Computed values

crystal, symmetry, system, functional, remark, result
MgAuIn, -, "(110)-oriented film, thickness ≈ 9 Å, Cu substituted for the outermost Au", vdW-DF3-opt1, -, workfunction 4.1 eV
Hf₄ZrS₈Te₂, -, "neutral vacancy on the S sublattice (VS) (site 2 of 4) in a sheet, supercell size: 30 atoms", r²SCAN, -, electron affinity χ 4.7 eV
AgCuCdGeSe₄, "I4̄, no. 82", "Tl-for-Cd substitution (TlCd), substitution level 1/4", r²SCAN, -, calculated ε(lowest unoccupied) − ε(highest occupied) 0.000 eV
In₄Al₃P₄As₃, "P1, no. 1", "neutral P-on-Al antisite (PAl) (next to 4 P), supercell size: 28 atoms", SCAN, -, calculated width of the largest electronic gap close to E_F 0.224 eV; calculated ε(lowest unoccupied) − ε(highest occupied) 0.224 eV
Rb₂Te₅ (001) surface, "C2/m, no. 12", 15.3 Å slab, PET-MAD-S 1.6 (machine-learned potential), -, E_surf 0.2 J m⁻²
VWO₅, "P1, no. 1", -, HSE, -, maximum spin magnetic moment on a single atom 1.008 μ_B
ScCrO4, I41/amd, -, GGA-PBEsol, -, E_f -2.6 eV/atom
Mg₃SnSe₄, "I4̄2m, no. 121", -, HSE, -, E_f -1.1 eV/atom
KFeSSe, P2, -, r²SCAN+rVV10, -, maximum spin magnetic moment on a single atom 3.351 μ_B
CaMgSn₆, "P4/mmm, no. 123", "Hf-for-Ca substitution (HfCa), substitution level 1/4", GGA-PBEsol, -, electronic density of states near the Fermi level (within about 0.4 eV) 0.465 states/eV per atom
HfTi₃C₂, "P6₃/mmc, no. 194", "neutral Ti-on-Hf antisite (TiHf), 48-atom cell, μ_i = μ_i(pure element)", HSE, doubtful: it includes the strain energy of another functional's geometry, defect formation energy 0.0 eV
Ga₄N₂AsSb, "P4̄m2, no. 115", -, GGA-PBEsol, doubtful, electronic density of states near the Fermi level (within about 0.4 eV) 0.221 states/eV per atom